Crystal; Space group; Case; Theory; Remark; Result
MoNi3; P63/mmc; -; HSEsol; -; density of states within about 0.2 eV of the Fermi level 0.641 states/eV per atom
ZrPt3S8 (zirconium platinum sulfide); P-3m1; same cell size and shape as Hf3ZrS8; rVV10; without LO-TO splitting; highest zone-center phonon frequency 312 cm-1